Calculated properties

- baddeleyite-type hafnium oxide, complex of a nitrogen interstitial defect and a hydrogen interstitial defect, charge +1, spin 1/2, about C1 symmetry: HSE06 (remark: this charge is never the stable one) integrated spin density summed over all H sites 0.04 electrons, integrated spin density summed over all Hf sites 0.00 electrons, integrated spin density summed over all N sites 0.63 electrons, integrated spin density summed over all O sites 0.33 electrons
- alpha-quartz SiO2 [P3221], Hf on Si's site next to interstitial H, charge 0, spin 1/2, about C1 symmetry: HSE06 (remark: this charge is never the stable one) integrated spin density summed over all H sites 0.81 electrons, integrated spin density summed over all Hf sites 0.01 electrons, integrated spin density summed over all O sites 0.18 electrons, integrated spin density summed over all Si sites 0.00 electrons
- hafnon (hafnium silicate), complex of a hydrogen interstitial defect and a hydrogen interstitial defect, charge -1, spin 1/2, about C2 symmetry: HSE06 (remark: this charge is never the stable one) integrated spin density summed over all H sites 0.65 electrons, integrated spin density summed over all Hf sites 0.02 electrons, integrated spin density summed over all O sites 0.26 electrons, integrated spin density summed over all Si sites 0.07 electrons
- Si₂N₂O (disilicon dinitride oxide) [No. 36], hydrogen interstitial defect, charge 0, spin 1/2, about Cs symmetry: PBEsol on HSE06 geometries (remark: this charge is never the stable one) integrated spin density summed over all H sites 0.82 electrons, integrated spin density summed over all N sites 0.10 electrons, integrated spin density summed over all O sites 0.07 electrons, integrated spin density summed over all Si sites 0.01 electrons
- anatase titanium dioxide, complex of a hydrogen interstitial defect and a nitrogen dopant on an oxygen site, charge +1, spin 1/2, about Cs symmetry: PBEsol on HSE06 geometries (remark: this charge is never the stable one) integrated spin density summed over all H sites 0.05 electrons, integrated spin density summed over all N sites 0.67 electrons, integrated spin density summed over all O sites 0.30 electrons, integrated spin density summed over all Ti sites -0.02 electrons
- zincite (zinc oxide), complex of a hydrogen interstitial defect and a nitrogen dopant on an oxygen site, charge +1, spin 1/2, about Cs symmetry: r2SCAN on HSE06 geometries integrated spin density summed over all H sites 0.04 electrons, integrated spin density summed over all N sites 0.62 electrons, integrated spin density summed over all O sites 0.24 electrons, integrated spin density summed over all Zn sites 0.10 electrons
- MgO [Fm-3m], vacancy of Mg next to interstitial H, charge 0, spin 1/2, about C4v symmetry: HSE06 (remark: HSE06, which gave the structure, may spread the hole too far) integrated spin density summed over all H sites 0.00 electrons, integrated spin density summed over all Mg sites -0.02 electrons, integrated spin density summed over all O sites 1.02 electrons
- diamond cubic Si [Fd-3m], vacancy of Si next to interstitial H, charge 0, spin 1/2, about Cs symmetry: r2SCAN on HSE06 geometries integrated spin density summed over all H sites 0.05 electrons, integrated spin density summed over all Si sites 0.95 electrons